We ran PBEsol on boron at the Σ13 (431)[$\bar{1}$11] symmetric tilt boundary of body-centered cubic W (Γ = 1/1.02 atoms/nm²) (remark: only its sign in r2SCAN was checked against measurements) and found that its Rice-Wang change in the work of separation per solute atom (negative if embrittling) (solute at its most stable site on either fracture surface) is 0.62 eV. When Re$_{\mathrm{In}}$ in InAl$_{3}$P$_{4}$ [P$\bar{4}$3m, #215] (ordered alloy, at the chemical-potential limit that minimizes the defect formation energy, μ_Re = -0.13 eV and μ_In = -0.1 eV referenced to the elements) is calculated with r2SCAN with HSE06 band edges (remark: not checked against measurements), the formation energy with Fermi level at valence band top (charge +3) is 1.98 eV, the formation energy with Fermi level at valence band top (charge +2) is 1.34 eV, the formation energy with Fermi level at valence band top (charge +1) is 1.76 eV, the formation energy with Fermi level at valence band top (charge 0) is 2.72 eV, the formation energy with Fermi level at valence band top (charge -1) is 4.92 eV and the formation energy with Fermi level at valence band top (charge -2) is 7.71 eV. We ran rev-vdW-DF2 on the band of the bend of NH bonded to two Si (mixed with the antisymmetric Si-N stretch of NH bonded to two Si; the 2nd highest in wavenumber of 3 such; 3 modes per cell) on a-Si$_{3}$N$_{4}$ surface model with NH$_{2}$ and NH terminations (areal densities of 4.3 and 4.3 nm⁻², respectively) (1.2 nm² supercell) (remark: not checked against measurements; one small patch, and a learned potential made the glass) and found that its infrared intensity (per cell, field normal to the surface) is 24 km/mol. We ran HSE06 on Ti on W's site in free-standing monolayer WSSe (Janus 2H) (remark: depends on the cell's size; such values missed their lab check) and found that its transition level above valence band (+1/0) is -0.05 eV, its transition level below conduction band (+1/0) is 2.29 eV and its transition level relative to the vacuum level (+1/0) is -5.87 eV.